1. gaseous CH2OMe, name: methoxymethyl radical: ωB97X-D3(BJ) Hirshfeld charge summed over the atoms of the CH₂ moiety 0.02 e, stockholder (Hirshfeld) charge on O -0.15 e, Hirshfeld charge summed over the atoms of the CH₃ moiety 0.13 e, Hirshfeld ρs(CH₂ group) 0.78, Hirshfeld Nα − Nβ for the O atom 0.19, Hirshfeld ρs(CH₃ group) 0.03